{"formula": "AlCl3 surface species on a NiAl(100) slab with aluminum termination", "xc": "detailed balance with unit sticking on r²SCAN+rVV10//rev-vdW-DF2", "remark": "the same calculation in rev-vdW-DF2 missed its lab check on binding energies", "log10 of the desorption rate constant in s⁻¹ (200 °C)": -13.8, "log10 of the desorption rate constant in s⁻¹ (300 °C)": -8.6, "log10 of the desorption rate constant in s⁻¹ (400 °C)": -5.0}
{"formula": "adsorbed SiI4 on the silicon-terminated (210) surface of HfSi (indexed with b < c < a)", "xc": "detailed balance with unit sticking on rev-vdW-DF2", "remark": "this method missed its lab check on binding energies; an adsorbate has partly split; a pose with a barely broken bond is lower; some starts fell apart, so it may be short-lived", "log10 of the desorption rate constant in s⁻¹ (200 °C)": -19.9, "log10 of the desorption rate constant in s⁻¹ (300 °C)": -13.6, "log10 of the desorption rate constant in s⁻¹ (400 °C)": -9.3}
{"formula": "CpH adsorbed on Al-terminated D023-ZrAl3(110)", "xc": "detailed balance with unit sticking on optB88-vdW//rev-vdW-DF2", "remark": "the same calculation in rev-vdW-DF2 missed its lab check on binding energies", "log10 of the desorption rate constant in s⁻¹ (200 °C)": 4.8, "log10 of the desorption rate constant in s⁻¹ (300 °C)": 6.9, "log10 of the desorption rate constant in s⁻¹ (400 °C)": 8.4}
{"formula": "cyclo[CH(CH2CH3)CH2CH2CH2CH2] adsorbed on Al/Ru-terminated RuAl(110)", "xc": "detailed balance with unit sticking on rev-vdW-DF2", "remark": "this method missed its lab check on binding energies", "log10 of the desorption rate constant in s⁻¹ (200 °C)": 6.6, "log10 of the desorption rate constant in s⁻¹ (300 °C)": 8.5, "log10 of the desorption rate constant in s⁻¹ (400 °C)": 9.8}
{"formula": "c-CH(CH2CH3)CH2CH2CH2CH2/Rh(100)", "xc": "detailed balance with unit sticking on optB88-vdW//rev-vdW-DF2", "remark": "the same calculation in rev-vdW-DF2 missed its lab check on binding energies", "log10 of the desorption rate constant in s⁻¹ (200 °C)": 5.8, "log10 of the desorption rate constant in s⁻¹ (300 °C)": 7.7, "log10 of the desorption rate constant in s⁻¹ (400 °C)": 9.0}
{"formula": "c-CH2CH2CH2CH2CH2CH2CHCH/Ir(100)", "xc": "detailed balance with unit sticking on rev-vdW-DF2", "remark": "this method missed its lab check on binding energies", "log10 of the desorption rate constant in s⁻¹ (200 °C)": -3.3, "log10 of the desorption rate constant in s⁻¹ (300 °C)": 0.4, "log10 of the desorption rate constant in s⁻¹ (400 °C)": 3.0}
{"formula": "Al(Me-amd)I2 adsorbed on Al/Cu-terminated η2-CuAl(001) (axes b < c < a)", "case": "Me-amd: N,N'-dimethylacetamidinate", "xc": "detailed balance with unit sticking on r²SCAN+rVV10//rev-vdW-DF2", "remark": "the same calculation in rev-vdW-DF2 missed its lab check on binding energies", "log10 of the desorption rate constant in s⁻¹ (200 °C)": -7.2, "log10 of the desorption rate constant in s⁻¹ (300 °C)": -2.2, "log10 of the desorption rate constant in s⁻¹ (400 °C)": 1.3}